- clean (111) facet of Cu, tris(dimethylamino)silane adsorbed on a full inhibitor layer of aniline (bound by aniline → C6H6N* + ½ H2; 5.4 per nm²), less one molecule per cell,, cell footprint 1.48 nm²: r²SCAN+rVV10 d_min(N_molecule–H_inhibitor) 2.46 Å, precursor Si height relative to the top of the undisturbed layer (highest heavy atom) 2.5 Å, Bader charge of the adsorbate 0.00 e